Calculated properties

According to MACE-MPA-0 (machine-learned potential), cubic InV<sub>3</sub> (Pm-3n, cubic) has a lowest optical-branch frequency at the BZ center (negative for an imaginary mode) of 48.67 cm-1.
According to HSE06+D3(BJ), orthorhombic GaAlTe<sub>3</sub> (Cmc2<sub>1</sub>, orthorhombic) has a lowest optical-branch frequency at the BZ center (negative for an imaginary mode) of 40.69 cm-1.
According to PBEsol, orthorhombic MoScN<sub>3</sub> (Ama2, orthorhombic) (ε<sub>biax</sub> = +4.5% in the (100) plane, all other strains zero) has a lowest optical-branch frequency at the BZ center (negative for an imaginary mode) of -135.7 cm-1.
At the bond-order (force field) level, tetragonal Cd<sub>2</sub>SeTe (I-42d, tetragonal) shows a lowest optical-branch frequency at the BZ center (negative for an imaginary mode) of 68.39 cm-1.